First-principles data

LDA gives monoclinic AsSAt in P2$_1$/m, #11 a CBM effective mass of 0.14 m₀.
GGA-PBEsol gives InGa2Al3P6 in Pmm2 a CBM effective mass of 0.34 m₀.
optB88-vdW predicts that Na2Mg2SbP in P4/nmm (2 + 2 superlattice) has a CBM effective mass of 0.15 m₀.
TPSS predicts that LuCoH6 in R-3m has a CBM effective mass of 0.65 m₀.
PBEsol+U gives tetragonal AuAl$_3$As$_2$Se$_2$ in P$\bar{4}$m2, #115 a CBM effective mass of 0.07 m₀.
r²SCAN predicts that HfThCl8 in I-4m2 has a CBM effective mass of 2.21 m₀.
r2SCAN+D3(BJ) predicts that triclinic Hf$_2$Cl$_4$I$_3$Br in P1, #1 (remark: doubtful) has a CBM effective mass of 1.99 m₀.
LDA gives Al6P3As2Sb in P3m1 (remark: doubtful) a CBM effective mass of 0.36 m₀.
mBJ gives AuAlSe2 in P42/m a CBM effective mass of 0.73 m₀.
r²SCAN predicts that tetragonal Na$_2$MgH$_4$ in I4/mmm, #139 (remark: doubtful) has a CBM effective mass of 0.59 m₀.
r²SCAN gives Ba2CdWO6 in I4/m (remark: doubtful) a CBM effective mass of 1.91 m₀.
r²SCAN gives BeZn2S3 in Imm2 (remark: doubtful) a CBM effective mass of 0.25 m₀.
GGA-PBEsol predicts that tetragonal rubidium potassium silver oxide (RbK2AgO2) in I4/mmm, #139 has a CBM effective mass of 0.87 m₀.
r²SCAN gives tetragonal CaZnSSe in P$\bar{4}$m2, #115 a CBM effective mass of 0.24 m₀.
r2SCAN+rVV10 gives orthorhombic YLuInF$_7$ in Amm2, #38 a CBM effective mass of 0.98 m₀.
GGA-PBEsol gives triclinic ZnGaAlSeTe$_3$ in P1, #1 a CBM effective mass of 0.38 m₀.
AK13 predicts that orthorhombic Mg$_3$Hf$_2$ZrO$_9$ in Cmmm, #65 has a CBM effective mass of 0.50 m₀.
PBEsol+D3 predicts that CaMgSi in F-43m has a CBM effective mass of 0.33 m₀.
HSE06 gives rhombohedral PbMnF$_6$ in R$\bar{3}$, #148 (remark: doubtful) a CBM effective mass of 1.04 m₀.
r²SCAN predicts that rhombohedral GeBi$_2$STe$_3$ in R3m, #160 has a CBM effective mass of 1.07 m₀.
GGA-PBEsol predicts that tetragonal CuZn$_2$BS$_4$ in I$\bar{4}$, #82 has a CBM effective mass of 0.23 m₀.
TASK gives orthorhombic In$_2$GaAlSb$_4$ in Amm2, #38 a CBM effective mass of 0.05 m₀.
GGA-PBEsol gives TlGaCl6 in R-3 a CBM effective mass of 0.40 m₀.
LDA gives Zr4S5Se3 in Pm a CBM effective mass of 0.63 m₀.
GGA-PBEsol predicts that cubic K$_2$SrOsO$_6$ in Fm$\bar{3}$m, #225 has a CBM effective mass of 0.80 m₀.
GGA-PBEsol predicts that rhombohedral NaLi$_2$BiBr$_6$ in R3, #146 has a CBM effective mass of 0.84 m₀.
HSE06 predicts that orthorhombic K$_3$VS$_2$Se$_2$ in Cmm2, #35 has a CBM effective mass of 3.30 m₀.
r2SCAN+D3(BJ) gives monoclinic BaSrLu$_2$Se$_6$ in Cm, #8 (remark: doubtful) a CBM effective mass of 1.79 m₀.
r²SCAN predicts that tetragonal LaGa$_6$AlN$_8$ in P$\bar{4}$2m, #111 has a CBM effective mass of 0.21 m₀.
GGA-PBEsol predicts that cubic RbNaO in F$\bar{4}$3m, #216 has a CBM effective mass of 0.33 m₀.
SG4 gives orthorhombic BaSnF4 (barium tetrafluorostannate) in Amm2, #38 a CBM effective mass of 0.57 m₀.
GGA-PBEsol predicts that monoclinic MgZn$_3$O$_2$S$_2$ in C2, #5 has a CBM effective mass of 0.18 m₀.